Computed values

ordered Sc<sub>0.5</sub>In<sub>0.5</sub>N in R-3m was studied in DFT (PBE) (remark: doubtful), where its birefringence (extraordinary less ordinary index) equals -0.064.
Within DFT (PBE), Cs<sub>3</sub>Bi in Fm-3m (at a pressure of 2 GPa) is found to have a birefringence (extraordinary less ordinary index) of 0.000.
Within DFT (PBEsol), CaO<sub>2</sub> in I4/mmm (remark: doubtful) is found to have a birefringence (extraordinary less ordinary index) of 0.045.
Within DFT (PBE), Y2InN3 in P-3m1 (remark: doubtful) is found to have a birefringence (extraordinary less ordinary index) of -0.067.
Within DFT (PBEsol), B3 MgO (at the lattice parameters of ZnO) is found to have a birefringence (extraordinary less ordinary index) of 0.000.
Within DFT (PBE), KAg<sub>3</sub>Li<sub>4</sub>S<sub>4</sub> in P-43m is found to have a birefringence (extraordinary less ordinary index) of 0.000.
tetragonal PbTiO3 in P4mm was studied in DFT (PBE) (remark: doubtful), where its birefringence (extraordinary less ordinary index) equals -0.065.
Th<sub>2</sub>N<sub>2</sub>Se in I4/mmm (at the lattice parameters of Th<sub>2</sub>N<sub>2</sub>Te) was studied in DFT (r2SCAN) (remark: doubtful: two programs disagree under PBEsol), where its birefringence (extraordinary less ordinary index) equals -0.207.